Calculated properties

rhombohedral Cs₃MoReO₈ [#160] was studied in r2SCAN + spin-orbit coupling, where its valence spin splitting equals 12 meV, its conduction spin splitting equals 22 meV and its conduction spin splitting coefficient α equals 0.14 eV Å.

Within r2SCAN + spin-orbit coupling, orthorhombic Li₂BaPH [#63] is found to have a valence spin splitting of 0.00 meV, a valence spin splitting coefficient α of 0.00 eV Å, a conduction spin splitting of 0.00 meV and a conduction spin splitting coefficient α of 0.00 eV Å.

Within r2SCAN + spin-orbit coupling, triclinic C₆H₇N₃OS [#2] is found to have a valence spin splitting of 0.00 meV, a valence spin splitting coefficient α of 0.00 eV Å, a conduction spin splitting of 0.00 meV and a conduction spin splitting coefficient α of 0.00 eV Å.

Within r2SCAN + spin-orbit coupling, orthorhombic Cd₂GeAs₄ [#62] is found to have a valence spin splitting of 0.00 meV, a valence spin splitting coefficient α of 0.00 eV Å, a conduction spin splitting of 0.00 meV and a conduction spin splitting coefficient α of 0.00 eV Å.

AlSeCl [C2/m] was studied in r2SCAN + spin-orbit coupling, where its valence spin splitting equals 0.00 meV, its valence spin splitting coefficient α equals 0.00 eV Å, its conduction spin splitting equals 0.00 meV and its conduction spin splitting coefficient α equals 0.00 eV Å.

Within r2SCAN + spin-orbit coupling, trigonal LiCaYBr₆ [#163] is found to have a valence spin splitting of 0.00 meV, a valence spin splitting coefficient α of 0.00 eV Å, a conduction spin splitting of 0.00 meV and a conduction spin splitting coefficient α of 0.00 eV Å.

Within r2SCAN + spin-orbit coupling, trigonal Pb₂TeI₂ [#164] is found to have a valence spin splitting of 0.00 meV, a valence spin splitting coefficient α of 0.00 eV Å, a conduction spin splitting of 0.00 meV and a conduction spin splitting coefficient α of 0.00 eV Å.

triclinic C₁₀H₁₀BrO₅P [#2] was studied in r2SCAN + spin-orbit coupling, where its valence spin splitting equals 0.00 meV, its valence spin splitting coefficient α equals 0.00 eV Å, its conduction spin splitting equals 0.00 meV and its conduction spin splitting coefficient α equals 0.00 eV Å.